CCSD(T)//ωB97X-D3(BJ) predicts that electron-impact production of F⁺ from gaseous MoF with neutral Mo and 2 free electrons in the final state (remark: not checked against measurements) has a minimum energy thermochemically required for the reaction at 0 K of 22.09 eV.

B2GP-PLYP-D3(BJ)//ωB97X-D3(BJ) gives the gas-phase dissociative electron attachment e⁻ + Si(vinyl)F3 → SiF3⁻ + C2H3 (remark: not checked against measurements) a minimum energy thermochemically required for the reaction at 0 K of 2.28 eV.

ωB97M-V//ωB97X-D3(BJ) predicts that the gas-phase dissociative electron attachment e⁻ + IrCp(CO)(PH3) → IrCp(PH3)⁻ + CO (remark: not checked against measurements) has a minimum energy thermochemically required for the reaction at 0 K of 2.02 eV.

PBE0-D3(BJ)//ωB97X-D3(BJ) predicts that the gas-phase dissociative electron attachment e⁻ + TiCpH3 → TiCpH2⁻ + H (remark: not checked against measurements) has a minimum energy thermochemically required for the reaction at 0 K of 1.29 eV.

PBE0-D3(BJ)//ωB97X-D3(BJ) predicts that the electron-attachment-induced cleavage of vapor-phase SnOCl₂ into neutral SnOCl and the atomic chlorine anion (remark: not checked against measurements) has a minimum energy thermochemically required for the reaction at 0 K of -0.78 eV.

B2GP-PLYP-D3(BJ)//ωB97X-D3(BJ) gives the electron-attachment-induced cleavage of vapor-phase MoOFCl into neutral MoFCl and the atomic oxygen anion (remark: not checked against measurements) a minimum energy thermochemically required for the reaction at 0 K of 5.56 eV.

ωB97M-V//ωB97X-D3(BJ) predicts that the gas-phase reaction e + IrI(CO)₃ → CO⁺ + IrI(CO)₂ + 2e (remark: not checked against measurements) has a minimum energy thermochemically required for the reaction at 0 K of 15.82 eV.

B2GP-PLYP-D3(BJ)//ωB97X-D3(BJ) gives the reaction GeH₂F(g) + e⁻ → GeHF⁺(g) + H(g) + 2e⁻ (remark: not checked against measurements) a minimum energy thermochemically required for the reaction at 0 K of 11.49 eV.

CCSD(T)//ωB97X-D3(BJ) gives electron-impact cracking of Fe(CO)(NO) gas to Fe(NO)⁺ + CO + 2e⁻ (remark: not checked against measurements; some of this molecule's thresholds have a large triples correction) a minimum energy thermochemically required for the reaction at 0 K of 8.59 eV.

ωB97M-V//ωB97X-D3(BJ) gives the electron-induced heterolytic dissociation Ru(CO)₄ → Ru(CO)₃⁻ + CO⁺ in the gas phase (remark: not checked against measurements; unsure, as CCSD(T) disagrees) a minimum energy thermochemically required for the reaction at 0 K of 14.24 eV.

ωB97M-V//ωB97X-D3(BJ) gives the gas-phase dissociative electron attachment e⁻ + B(allyl)Me2 → B(allyl)Me + CH3⁻ (remark: not checked against measurements) a minimum energy thermochemically required for the reaction at 0 K of 3.60 eV.

ωB97M-V//ωB97X-D3(BJ) predicts that the gas-phase dissociative electron attachment e⁻ + TaCl3(OH) → TaCl3⁻ + OH (remark: not checked against measurements; a ground state's spin is unsure) has a minimum energy thermochemically required for the reaction at 0 K of 3.54 eV.

PBE0-D3(BJ)//ωB97X-D3(BJ) predicts that the dissociative attachment process e + BiOF → O + BiF⁻ in the gas phase (remark: not checked against measurements) has a minimum energy thermochemically required for the reaction at 0 K of 2.03 eV.

r²SCAN-D4//ωB97X-D3(BJ) gives the gas-phase ion-pair formation e⁻ + SnH2(thf) → SnH2⁻ + THF⁺ + e⁻ (thf: tetrahydrofuran) (remark: not checked against measurements) a minimum energy thermochemically required for the reaction at 0 K of 8.33 eV.

r²SCAN-D4//ωB97X-D3(BJ) gives the gas-phase dissociative ionization e⁻ + NbEtF4 → NbEtF3⁺ + F + 2 e⁻ (remark: not checked against measurements) a minimum energy thermochemically required for the reaction at 0 K of 12.68 eV.

B2GP-PLYP-D3(BJ)//ωB97X-D3(BJ) predicts that dissociative ionization of gaseous ReOF₄ into ReOF₃ + F⁺ + 2 e⁻ by electron impact (remark: not checked against measurements) has a minimum energy thermochemically required for the reaction at 0 K of 22.12 eV.

ωB97M-V//ωB97X-D3(BJ) predicts that the gas-phase dissociative ionization e⁻ + TaCl2(OMe) → TaCl(OMe) + Cl⁺ + 2 e⁻ (remark: not checked against measurements; spin-contaminated; a ground state's spin is unsure) has a minimum energy thermochemically required for the reaction at 0 K of 17.69 eV.

B2GP-PLYP-D3(BJ)//ωB97X-D3(BJ) predicts that the gas-phase dissociative ionization e⁻ + Hdmamp → (CH3)2NCHC(CH3)2OH⁺ + H + 2 e⁻ (parent molecule: 1-dimethylamino-2-methyl-2-propanol) (remark: this method's mean absolute error is over its lab check's limit) has a minimum energy thermochemically required for the reaction at 0 K of 8.93 eV.

CCSD(T)//ωB97X-D3(BJ) predicts that the gas-phase ion-pair formation e⁻ + Ta(NEt)H3 → Ta(NEt)H2⁺ + H⁻ + e⁻ (remark: not checked against measurements) has a minimum energy thermochemically required for the reaction at 0 K of 9.68 eV.

PBE0-D3(BJ)//ωB97X-D3(BJ) gives dissociative ionization of gaseous GeH₂F into GeH₂ + F⁺ + 2 e⁻ by electron impact (remark: not checked against measurements) a minimum energy thermochemically required for the reaction at 0 K of 21.63 eV.

PBE0-D3(BJ)//ωB97X-D3(BJ) gives the gas-phase dissociative electron attachment e⁻ + iPrNH2 → (CH3)2CNH2⁻ + H (parent molecule: isopropylamine) (remark: not checked against measurements) a minimum energy thermochemically required for the reaction at 0 K of 4.03 eV.

r²SCAN-D4//ωB97X-D3(BJ) gives the gas-phase dissociative ionization e⁻ + InMe(Me-amd) → InMe⁺ + Me-amd + 2 e⁻ (Me-amd: N,N'-dimethylacetamidinato) (remark: not checked against measurements) a minimum energy thermochemically required for the reaction at 0 K of 9.23 eV.

ωB97M-V//ωB97X-D3(BJ) predicts that the gas-phase dissociative ionization e⁻ + HfCl2(OEt) → HfCl(OEt) + Cl⁺ + 2 e⁻ (remark: not checked against measurements; the spin-orbit correction may lower a closed shell slightly too much) has a minimum energy thermochemically required for the reaction at 0 K of 18.01 eV.

PBE0-D3(BJ)//ωB97X-D3(BJ) predicts that the gas-phase dissociative ionization e⁻ + SnMeCl3 → SnMeCl2⁺ + Cl + 2 e⁻ (remark: not checked against measurements) has a minimum energy thermochemically required for the reaction at 0 K of 11.51 eV.